DFT results

Q: What does r2SCAN give for In5Y3O12 in No. 230 (at T = 300 K)?
A: The 50% quantile of the κ_L-weighted phonon frequency distribution for a 100 nm grain size is 42 cm^-1 and the 90% quantile of the κ_L-weighted phonon frequency distribution for a 100 nm grain size is 169 cm^-1.

Task: estimate the r2SCAN result for Ga3Y2La3O12 in No. 230 (at T = 600 K).
Answer: 50% quantile of the κ_L-weighted phonon frequency distribution for a 100 nm grain size 49 cm^-1 and 90% quantile of the κ_L-weighted phonon frequency distribution for a 100 nm grain size 166 cm^-1

Task: estimate the r2SCAN result for Sr2Hf7O16 in R-3 (at 600 K).
Answer: 50% quantile of the κ_L-weighted phonon frequency distribution for a 100 nm grain size 70 cm^-1 and 90% quantile of the κ_L-weighted phonon frequency distribution for a 100 nm grain size 173 cm^-1

Task: estimate the r²SCAN+U result for VO2 in No. 2 (at T = 600 K).
Answer: 50% quantile of the κ_L-weighted phonon frequency distribution for a 100 nm grain size 96 cm^-1 and 90% quantile of the κ_L-weighted phonon frequency distribution for a 100 nm grain size 474 cm^-1

Q: What does r2SCAN give for NiCN2 in P63/mmc (at 600 K)?
A: The 50% quantile of the κ_L-weighted phonon frequency distribution for a 100 nm grain size is 126 cm^-1 and the 90% quantile of the κ_L-weighted phonon frequency distribution for a 100 nm grain size is 230 cm^-1.

Q: What does r2SCAN give for Th2FeSe5 in No. 15 (at T = 600 K)?
A: The 50% quantile of the κ_L-weighted phonon frequency distribution for a 100 nm grain size is 36 cm^-1 and the 90% quantile of the κ_L-weighted phonon frequency distribution for a 100 nm grain size is 98 cm^-1.

Q: What does r2SCAN give for AlAuHf in No. 216 (at T = 300 K)?
A: The 50% quantile of the κ_L-weighted phonon frequency distribution for a 100 nm grain size is 75 cm^-1 and the 90% quantile of the κ_L-weighted phonon frequency distribution for a 100 nm grain size is 144 cm^-1.

Task: estimate the r2SCAN result for PdMg2O4 in No. 74 (at T = 300 K).
Answer: 50% quantile of the κ_L-weighted phonon frequency distribution for a 100 nm grain size 128 cm^-1 and 90% quantile of the κ_L-weighted phonon frequency distribution for a 100 nm grain size 294 cm^-1

Task: estimate the r2SCAN result for UCrSe3 in No. 62 (at T = 600 K).
Answer: 50% quantile of the κ_L-weighted phonon frequency distribution for a 100 nm grain size 39 cm^-1 and 90% quantile of the κ_L-weighted phonon frequency distribution for a 100 nm grain size 128 cm^-1

Q: What does r²SCAN+rVV10 give for Ga2NiTe4 in No. 1 (at T = 300 K)?
A: The 50% quantile of the κ_L-weighted phonon frequency distribution for a 100 nm grain size is 40 cm^-1 and the 90% quantile of the κ_L-weighted phonon frequency distribution for a 100 nm grain size is 70 cm^-1.

Task: estimate the r2SCAN result for Y2BiIrO8 in Cmmm (at 300 K).
Answer: 50% quantile of the κ_L-weighted phonon frequency distribution for a 100 nm grain size 86 cm^-1 and 90% quantile of the κ_L-weighted phonon frequency distribution for a 100 nm grain size 207 cm^-1

Q: What does r2SCAN give for ZrSrSi3O9 in No. 188 (at T = 600 K)?
A: The 50% quantile of the κ_L-weighted phonon frequency distribution for a 100 nm grain size is 74 cm^-1 and the 90% quantile of the κ_L-weighted phonon frequency distribution for a 100 nm grain size is 429 cm^-1.